Computed values

BEEF-vdW gives ordered MgS0.5Se0.5 [#166] a volume of 19 Å³ per atom.